First-principles data

Sb7 Te13 (space group P-3m1, no. 164), element: Te / r2SCAN / average screening contribution to the Te 3d5/2 shift 0.04 eV